Calculated properties

TiW2Te2Se4 (No. 156) by HSE06 => calculated band gap 0.00 eV
LaAuZn3 (No. 63) by r²SCAN => resistivity times mean free path along worst axis 18.4 ×10⁻¹⁶ Ω m²
Gd6MoO12 (R-3) by r²SCAN => mean Bader basin volume (Gd) 14.6 Å³, mean Bader basin volume (Mo) 8.7 Å³, mean Bader basin volume (O) 14.3 Å³
CrVMo2O6 (R3) by r2SCAN+U shifted to the HSE06 gap => refractive index at 589 nm (across c) 2.63, refractive index at 589 nm (along c) 3.00
Tl4MgBr6 (No. 128) by r2SCAN+rVV10 => electrons per atom (filled shells, Tl 6s) 1.9, band centre from the valence band top (filled shells, Tl 6s) -3.50 eV, electrons per atom (filled shells, Tl 6p) 0.9, electrons per atom (filled shells, Br 4p) 5.5, band centre from the valence band top (filled shells, Br 4p) -1.70 eV
CuTi4S8 (F-43m) by r²SCAN => interband ε2 (3 eV) 6.1, interband ε2 (5 eV) 9.6
C5H4N2O5Pb (No. 14) by r2SCAN+rVV10 => mean electron effective mass 2.30 electron masses
KCuScS3 (P21/m) by r²SCAN => nearest neighbours (Cu–S) 2.27 Å, nearest neighbours (Sc–S) 2.55 Å, nearest neighbours (K–S) 3.17 Å
CaCoPdSi2 (No. 119) by r²SCAN => field gradient Vzz (Si) 1.57 ×10²¹ V/m², field gradient's asymmetry (Si) 0.35
Zr2PdPtSn2 (No. 6), Sn-119 Moessbauer spectrometry by r²SCAN => mean isomer shift against CaSnO3 or SnO2 1.52 mm/s
Zr5Pd (No. 123) by r²SCAN => interband ε2 (0.5 eV) 88, interband ε2 (0.75 eV) 63, interband ε2 (1 eV) 46, interband ε2 (1.25 eV) 38, interband ε2 (1.5 eV) 26, interband ε2 (2 eV) 21
V3Cr2Ga3 (No. 44) by r²SCAN => volume 14.1 Å³ per atom
Bi3IrO7 (P-1) by r²SCAN => shear modulus 54.1 GPa, Young's modulus 135 GPa, Poisson ratio 0.25, density 9.69 g/cm³, hydrostatic bulk modulus 80.6 GPa, universal anisotropy index 0.85
Y2AgAu3Zn4 (No. 115) by r²SCAN => reflectance (450 nm) 48 %, reflectance (550 nm) 69 %, reflectance (633 nm) 76 %, reflectance (650 nm) 78 %
TaNb2Ru (No. 216) by r²SCAN => states at Fermi level with spin-orbit coupling 0.59 per eV per atom, cohesive energy with spin-orbit coupling 6.85 eV/atom
Ti2RhSn (No. 123) by r²SCAN => states at Fermi level with spin-orbit coupling 0.59 per eV per atom
CsPO2F2 (Pnma) by r²SCAN => mean Bader charge (Cs) 0.93 e, mean Bader charge (P) 3.87 e, mean Bader charge (O) -1.55 e, mean Bader charge (F) -0.85 e
Mn2O(PO4) (C2/c) by r2SCAN+U shifted to the HSE06 gap => refractive index at 589 nm (at 14° from a) 1.91, refractive index at 589 nm (along b) 2.38, refractive index at 589 nm (at 17° from c) 3.25
MoRh4Ir (No. 65) by r²SCAN => volume 14.1 Å³ per atom
ZrMnIn5 (P4/mmm) by r²SCAN => volume 22.2 Å³ per atom
ZnInGaSe2S2 (No. 5) by r2SCAN + SOC => valence split off energy 0.24 eV, valence spin splitting 0.00 meV, valence spin splitting coefficient α 0.18 eV Å, conduction spin splitting 0.00 meV, conduction spin splitting coefficient α 0.15 eV Å
Rb2CaVCl6 (No. 225) by r2SCAN+U+rVV10 => mean Bader basin volume (Rb) 29.0 Å³, mean Bader basin volume (Ca) 12.4 Å³, mean Bader basin volume (V) 11.1 Å³, mean Bader basin volume (Cl) 31.6 Å³
CrXeF6 (No. 14) by r2SCAN+U+rVV10 => bulk modulus 18 GPa
MnTi3S6 (No. 148) by r²SCAN => calculated band gap 0.00 eV